Simulation summary

CaLa2Te4 in P2/m by r2SCAN+rVV10 shifted to the HSE06 gap => 589 nm refractive index for polarization 53° off the c-axis 3.15, refractive index at 589 nm for light polarized along b 3.23, n (λ = 589 nm, E at 34° to a) 3.64